Gd2TiO5 (Pnma)
functional: r2SCAN+U
lowest zone-centre optical mode frequency: 72 1/cm

cubic CoBaKF6 (No. 216)
functional: r2SCAN+U
lowest zone-centre optical mode frequency: 87 1/cm

trigonal VTiGeC (No. 164)
functional: r2SCAN
lowest zone-centre optical mode frequency: 108 1/cm
maximum zone-center phonon frequency without the nonanalytic correction: 657 1/cm

Ba2Cu(AsO4)2 (C2/m)
functional: r2SCAN
lowest zone-centre optical mode frequency: 64 1/cm